Calculated properties

Task: estimate the r2SCAN ΔSCF on r2SCAN+rVV10 geometries result for a surface Al atom (bonded to 3 O and H; 0.3 Å above the adsorbate-free surface's top heavy atom; one of 2 alike) beside reacted SiH4 (split into SiH3 (on Al and O) and H (on Al)) on clean α-Al2O3(0001) (coverage 0.73 × 10¹⁴ cm⁻²) (remark: its lab check passed, but had no case like this; its calibration, in a metal, may not carry over; other products may be lower).
Answer: aluminum 2p3/2 ionisation energy referred to the adsorbate-free surface's vacuum level after calibration against a single measured line 78.66 eV

Q: What does PBEsol ΔSCF on r2SCAN+rVV10 geometries give for an Al atom (bonded to H and N, and to 2 Ni of the surface) of intact adsorbed AlH3(NMe3) on bare NiAl(110) (coverage 1.08 per nm²) (remark: its lab check passed, but had no case like this; its calibration, in a metal, may not carry over)?
A: The Al 2p3/2 core-level binding energy relative to E_F (calibrated against one experimental peak) is 73.17 eV.

Q: What does r2SCAN ΔSCF on r2SCAN+rVV10 geometries give for an Al atom (bonded to 3 Cl, and to N of the surface) of intact adsorbed AlCl3 on Si(100)-(2×1) with every dimer capped by one NH2 and one H, the NH2 groups aligned on one side of the row (coverage 0.85 × 10¹⁴ cm⁻²) (remark: its lab check passed, but had no case like this; its calibration, in a metal, may not carry over)?
A: The aluminum 2p3/2 ionisation energy referred to the adsorbate-free surface's vacuum level after calibration against a single measured line is 79.17 eV.

Q: What does PBEsol ΔSCF on r2SCAN+rVV10 geometries give for a surface Al atom (bonded to 6 Ru and 4 Al, and to Cl of the adsorbate; 0.1 Å below the adsorbate-free surface's top heavy atom) beside intact adsorbed WCl6 on pristine RuAl(110) (coverage 1.00 × 10¹⁴ cm⁻²) (remark: its lab check passed, but had no case like this; its calibration, in a metal, may not carry over; at best metastable, as a reacted form is lower)?
A: The Al 2p3/2 core-level binding energy relative to E_F (calibrated against one experimental peak) is 72.22 eV.

Task: estimate the HSE06 ΔSCF on r2SCAN+rVV10 geometries result for an Al atom (in C2H6AlO; bonded to O and C, and to 2 O of the surface) of the adsorbed product of the step O-AlEt2* + H2O → O-AlEt(OH)* + C2H6 (earlier: AlEt3 monomer binds at O-H and loses Et as C2H6) on hydroxylated α-cristobalite SiO2(101) (single silanols, 4.9 OH/nm²) (coverage 0.61 × 10¹⁴ cm⁻²) (remark: its lab check passed, but had no case like this; its calibration, in a metal, may not carry over; the product may have lower forms).
Answer: aluminum 2p3/2 ionisation energy referred to the adsorbate-free surface's vacuum level after calibration against a single measured line 79.51 eV

Q: What does PBEsol ΔSCF on r2SCAN+rVV10 geometries give for a surface Al atom (bonded to 4 N, and to Al of the adsorbate; 1.1 Å below the adsorbate-free surface's top heavy atom) beside reacted AlCl3 (split into AlCl2 (on Al and N) and Cl (on Al)) on bare AlN(10-10) (coverage 1.08 per nm²) (remark: its lab check passed, but had no case like this; its calibration, in a metal, may not carry over; other products may be lower)?
A: The aluminum 2p3/2 ionisation energy referred to the adsorbate-free surface's vacuum level after calibration against a single measured line is 77.74 eV.

Task: estimate the PBEsol ΔSCF on r2SCAN+rVV10 geometries result for a surface Al atom (bonded to 6 Al, and to Cl of the adsorbate; 0.6 Å above the adsorbate-free surface's top heavy atom; one of 2 alike) beside the adsorbed product of the step MoCl4* → MoCl3* + Cl* (earlier: MoCl5 dissociates at its bond to Cl) on clean Al(111) surface (coverage 0.91 × 10¹⁴ cm⁻²) (remark: its lab check passed, but had no case like this; the product may have lower forms).
Answer: Al 2p3/2 core-level binding energy relative to E_F (calibrated against one experimental peak) 72.97 eV and Al 2p3/2 binding energy shift relative to the substrate peak 0.32 eV